Calculated properties

clean Si0.5Ge0.5(001)-(2×1) surface, reaction PH3(g) → PH2* + H* (dissociative adsorption) at the two atoms of one dimer (bare Si and bare Si), 2.46 nm² cell | r2SCAN+rVV10 (remark: one random arrangement of the alloy) | P-Si bond length of the newly formed bond in the product 2.27 Å | H-Si bond length of the newly formed bond in the product 1.49 Å